Computed values

* bare monoclinic HfO2(001), Cl atom (bonded to Si; Cl-Si 2.16 Å) of intact adsorbed Si2Cl6, coverage 0.95 per nm²: r²SCAN+rVV10 (remark: the surface is metastable, as it has a lower form; at best metastable, as a reacted form is lower) vertical distance above the highest heavy atom of the adsorbate-free surface 2.9 Å